crystal & symmetry & system & functional & remark & result \\
\hline
Pb2HgS3 & C2/m & (100) surface, 12.0 Å film & r2SCAN+SOC & - & calculated E$_{g}$ 1.2 eV \\
PdTa$_{2}$S$_{4}$TeSe & Cm, monoclinic & - & r2SCAN+D3(BJ) & - & average distance between Se and its 3 nearest neighbours 2.569 angstrom; average distance between Te and its 3 nearest neighbours 2.751 angstrom \\
Zr$_{5}$Sn$_{3}$S & P6$_{3}$/mcm, hexagonal & - & r2SCAN+SOC & - & N(E) within ~0.4 eV of E$_{F}$ 0.463 states/eV per atom \\
ordered Cd$_{2}$Sn$_{0.5}$Ge$_{0.5}$O$_{4}$ & C2/m, monoclinic & neutral missing O atom (VO) (next to 3 Cd and 1 Sn), 28 atoms per supercell, pure elements as reference & PBEsol & - & E$_{f}$ 2.9 eV \\
FeCo$_{3}$Ga$_{2}$ & P4/mmm, tetragonal & - & PBEsol+SOC & - & magnetic moment 0.9 μB/atom \\
HfSn$_{2}$S$_{3}$Se$_{3}$ & - & 2D sheet & r²SCAN & doubtful & ionization potential 6.3 eV \\
Ca$_{2}$Zn$_{3}$Ga$_{4}$Sn & P$\bar{4}$m2, tetragonal & - & MVS & - & N(E) within ~0.4 eV of E$_{F}$ 0.199 states/eV per atom \\
FrTl$_{2}$Cl$_{3}$ & I4/mmm, tetragonal & - & HSE06 & - & cell length a 4.820 angstrom; lattice constant c 20.14 angstrom; mass density 5.239 g cm⁻³; mean nearest-neighbour (NN) spacing 3.175 angstrom; smallest interatomic separation 3.059 angstrom \\